DFT results

Calculations on wurtzite ZnO with 8.33% Cd on the cation sublattice ((0001) layer biaxially strained by +3%, one quasi-random Zn44Cd4O48 structure, one polar domain) with PBEsol (remark: not checked against measurements; the gap is narrow, which makes responses unsure) yield an elastic constant C11 of 186 GPa, an elastic constant C12 of 105 GPa, an elastic constant C13 of 97 GPa, an elastic constant C33 of 149 GPa and an elastic constant C44 of 39 GPa.
With r2SCAN, we obtain for tin-doped Hf0.5Zr0.5O2 in the polar Pca2_1 phase, Sn on 6.25% of cation sites (film orientation (111), biaxial strain -2%, alloy model: one Hf15Zr15Sn2O64 SQS, domain state: single, tensor axes: 1 = long axis, 3 = P direction from the fluorite reference) (remark: not checked against measurements) an elastic constant C11 of 407 GPa, an elastic constant C22 of 414 GPa, an elastic constant C33 of 396 GPa, an elastic constant C23 of 137 GPa, an elastic constant C13 of 121 GPa and an elastic constant C12 of 166 GPa.
With HSE06, we obtain for polar orthorhombic (Pca21) HfO2 with Mg on 3.12% of the cation sites and Ta on 6.25% of the cation sites (stress-free, one quasi-random Hf29Ta2MgO64 cell, single domain, axis 1 the long one and 3 along the polarization as counted from fluorite) (remark: not checked against measurements) an elastic constant C11 of 361 GPa, an elastic constant C22 of 415 GPa, an elastic constant C33 of 408 GPa, an elastic constant C23 of 129 GPa, an elastic constant C13 of 98 GPa and an elastic constant C12 of 136 GPa.
Calculations on wurtzite ZnS with 33.3% Cd on the cation sublattice (fully relaxed, single Zn32Cd16S48 SQS, single domain) with r²SCAN+rVV10 (remark: not checked against measurements) yield an elastic constant C11 of 110 GPa, an elastic constant C12 of 59 GPa, an elastic constant C13 of 49 GPa, an elastic constant C33 of 129 GPa and an elastic constant C44 of 22 GPa.
Calculations on polar orthorhombic (Pca21) HfO2 with Y on 12.5% of the cation sites and Mo on 6.25% of the cation sites (stress-free, one quasi-random Hf26Y4Mo2O64 cell, single domain, axis 1 the long one and 3 along the polarization as counted from fluorite) with LDA (remark: not checked against measurements) yield an elastic constant C11 of 358 GPa, an elastic constant C22 of 373 GPa, an elastic constant C33 of 368 GPa, an elastic constant C23 of 127 GPa, an elastic constant C13 of 115 GPa and an elastic constant C12 of 142 GPa.
Calculations on polar o-phase Hf0.5Zr0.5O2 (Pca21, No. 29) with Se at an anion-site fraction of 1.56% (zero external stress, one Hf16Zr16O63Se SQS supercell, one domain, index 1 for the long axis and 3 for the polar axis, pointing along P relative to fluorite) with HSE06 (remark: not checked against measurements) yield an elastic constant C11 of 359 GPa, an elastic constant C22 of 397 GPa, an elastic constant C33 of 387 GPa, an elastic constant C23 of 128 GPa, an elastic constant C13 of 102 GPa and an elastic constant C12 of 137 GPa.
With HSE06, we obtain for polar orthorhombic (Pca21) ZrO2 with Y on 6.25% of the cation sites and H on 3.12% of the anion sites (stress-free, one quasi-random Zr30Y2O62H2 cell, single domain, axis 1 the long one and 3 along the polarization as counted from fluorite) (remark: not checked against measurements) an elastic constant C11 of 339 GPa, an elastic constant C22 of 391 GPa, an elastic constant C33 of 386 GPa, an elastic constant C23 of 129 GPa, an elastic constant C13 of 99 GPa and an elastic constant C12 of 131 GPa.
Calculations on Ge-doped wurtzite ZnO with Ge on 2.08% of cation sites and charge-compensating vacancies on 2.08% of cation sites (fully relaxed, single Zn46GeO48 SQS, single domain) with LDA (remark: not checked against measurements) yield an elastic constant C11 of 204 GPa, an elastic constant C12 of 126 GPa, an elastic constant C13 of 112 GPa, an elastic constant C33 of 222 GPa and an elastic constant C44 of 36 GPa.
Calculations on polar orthorhombic (Pca21) Hf0.5Zr0.5O2 with Y on 3.12% of the cation sites and F on 1.56% of the anion sites (zero external stress, one Zr16Hf15YO63F SQS supercell, one domain, index 1 for the long axis and 3 for the polar axis, pointing along P relative to fluorite) with r2SCAN (remark: not checked against measurements) yield an elastic constant C11 of 364 GPa, an elastic constant C22 of 396 GPa, an elastic constant C33 of 389 GPa, an elastic constant C23 of 129 GPa, an elastic constant C13 of 106 GPa and an elastic constant C12 of 140 GPa.
With PBEsol, we obtain for Pca21 ZrO2 with N replacing 1.56% of the anions and Cl replacing 1.56% of the anions (no applied stress, Zr32O62NCl model cell, single-domain crystal, axis convention: 1 the longest axis, 3 parallel to P on the fluorite-referenced branch) (remark: not checked against measurements) an elastic constant C11 of 360 GPa, an elastic constant C22 of 365 GPa, an elastic constant C33 of 355 GPa, an elastic constant C23 of 122 GPa, an elastic constant C13 of 107 GPa and an elastic constant C12 of 142 GPa.
With HSE06, we obtain for carbon-doped polar orthorhombic ZrO2 (space group Pca2_1), C on 1.56% of anion sites, compensating V_O on 1.56% of O sites (no applied stress, Zr32CO62 model cell, single-domain crystal, axis convention: 1 the longest axis, 3 parallel to P on the fluorite-referenced branch) (remark: not checked against measurements) an elastic constant C11 of 341 GPa, an elastic constant C22 of 414 GPa, an elastic constant C33 of 414 GPa, an elastic constant C23 of 137 GPa, an elastic constant C13 of 104 GPa and an elastic constant C12 of 133 GPa.
With PBEsol, we obtain for wurtzite Zn0.67Mg0.33O with Sc on 8.33% of the cation sites and compensating vacancies on 4.17% of the cation sites (stress-free, one quasi-random Zn26Mg16Sc4O48 cell, single domain) (remark: not checked against measurements) an elastic constant C11 of 180 GPa, an elastic constant C12 of 109 GPa, an elastic constant C13 of 96 GPa, an elastic constant C33 of 115 GPa and an elastic constant C44 of 40 GPa.
With HSE06, we obtain for polar orthorhombic (Pca21) ZrO2 with Sc on 6.25% of the cation sites and Cl on 3.12% of the anion sites (zero external stress, one Zr30Sc2O62Cl2 SQS supercell, one domain, index 1 for the long axis and 3 for the polar axis, pointing along P relative to fluorite) (remark: not checked against measurements) an elastic constant C11 of 319 GPa, an elastic constant C22 of 373 GPa, an elastic constant C33 of 357 GPa, an elastic constant C23 of 113 GPa, an elastic constant C13 of 78 GPa and an elastic constant C12 of 120 GPa.
With LDA, we obtain for polar Pca2₁ ZrO2 with cation-site fractions of 6.25% Sr and 6.25% W (zero external stress, one Zr28Sr2W2O64 SQS supercell, one domain, index 1 for the long axis and 3 for the polar axis, pointing along P relative to fluorite) (remark: not checked against measurements) an elastic constant C11 of 357 GPa, an elastic constant C22 of 367 GPa, an elastic constant C33 of 344 GPa, an elastic constant C23 of 130 GPa, an elastic constant C13 of 121 GPa and an elastic constant C12 of 150 GPa.
With r²SCAN+rVV10, we obtain for wurtzite BeO with 25% Zn on the cation sublattice (fully relaxed, single Be36Zn12O48 SQS, single domain) (remark: not checked against measurements) an elastic constant C11 of 355 GPa, an elastic constant C12 of 134 GPa, an elastic constant C13 of 112 GPa, an elastic constant C33 of 381 GPa and an elastic constant C44 of 101 GPa.
Calculations on polar Pca2₁ Hf0.5Zr0.5O2 with cation-site fractions of 3.12% Al and 3.12% P (zero external stress, one Hf15Zr15AlPO64 SQS supercell, one domain, index 1 for the long axis and 3 for the polar axis, pointing along P relative to fluorite) with PBEsol (remark: not checked against measurements) yield an elastic constant C11 of 313 GPa, an elastic constant C22 of 359 GPa, an elastic constant C33 of 369 GPa, an elastic constant C23 of 125 GPa, an elastic constant C13 of 106 GPa and an elastic constant C12 of 122 GPa.
With r²SCAN+rVV10, we obtain for Lu-doped polar orthorhombic HfO2 (Pca2₁) with Lu on 6.25% of cation sites and charge-compensating vacancies on 1.56% of O sites (film orientation (001), biaxial strain -2%, alloy model: one Hf30Lu2O63 SQS, domain state: single, tensor axes: 1 = long axis, 3 = P direction from the fluorite reference) (remark: not checked against measurements) an elastic constant C11 of 458 GPa, an elastic constant C22 of 412 GPa, an elastic constant C33 of 433 GPa, an elastic constant C23 of 153 GPa, an elastic constant C13 of 147 GPa and an elastic constant C12 of 204 GPa.
With LDA, we obtain for In-doped wurtzite ZnO with In on 8.33% of cation sites and charge-compensating vacancies on 4.17% of cation sites (fully relaxed, single Zn42In4O48 SQS, single domain) (remark: not checked against measurements) an elastic constant C11 of 189 GPa, an elastic constant C12 of 119 GPa, an elastic constant C13 of 100 GPa, an elastic constant C33 of 162 GPa and an elastic constant C44 of 36 GPa.